Simulation summary

Calculations on the (010) surface of CuZn3Ga (Cmcm) (17.2 Å film) with PET-MAD-S 1.6 (machine-learned potential) yield a surface energy γ of 1.0 J/m^2. Calculations on a Mn dopant on a Mo site (15-fold site) in orthorhombic Mo4Ni3 (Cmmm) (1 in 16) with r²SCAN (remark: doubtful: the cells may be in different spin or electronic states, so their differences needn't come from the stated change) yield an electronic density of states near the Fermi level (within about 0.4 eV) of 0.937 states/eV per atom. Calculations on orthorhombic AlGa3N2P2 (Amm2) with GGA-PBEsol yield a computed E_gap (HOMO-LUMO) of 0.000 eV. With GGA-PBEsol, we obtain for a K dopant on a La site in cubic GeLa2Zn (Fm-3m) (1 in 16) a ΔE_sub of 1.5 eV.